- Mn3Fe2Ni2 in Imm2: MACE-MPA-0 (machine-learned potential) G_VRH 74.77 GPa, polycrystalline Young's modulus (Hill) 182.7 GPa, Poisson's ratio (Voigt–Reuss–Hill average) 0.222, longitudinal sound velocity vl (polycrystalline) 5.048 km/s, vt (polycrystal) 3.017 km/s, Debye temperature from elastic constants 442.0 K
- InAuPd4 in C2/m, monoclinic, (001) in-plane biaxial strain of +1.6%: r2SCAN atomic volume 16.3 Å^3/atom
- Al7Ir in Fm-3m, cubic: PBEsol formation energy from the elements -0.21 eV per atom
- RhPtCa2Si2 in P21/m, monoclinic, (001) in-plane biaxial strain of -0.75%: r2SCAN near-Fermi-level density of states (DOS, window half-width ≈ 0.4 eV) 0.512 states/eV per atom, E(ε) − E(0) 0.985 meV atom⁻¹, mean in-plane stress (negative in compression) -0.969 GPa